rSCAN run on InGaAlP3 (indium gallium aluminum phosphide) (P3m1), (11-20)-oriented surface, 7.9 Å slab finished: calculated band gap = 1.61 eV